Simulation summary

An O atom (bonded to 1 In, 1 Ga and 2 Zn; 3.62 Å from the defect) at an O vacancy (charge +2; the missing O was bonded to 2 Ga and 1 Zn; nearest metals Ga at 1.6 Å, Zn at 1.9 Å, Zn at 2.5 Å, Ga at 2.8 Å and Zn at 3.1 Å) in amorphous InGaZnO4 (a-InGaZnO4) was studied in r2SCAN (remark: such values missed their lab check; a learned potential made the glass; includes a lasting rearrangement of the glass), where its ¹⁷O QCC (C_Q) equals -2.08 MHz and its electric field gradient asymmetry parameter equals 0.20.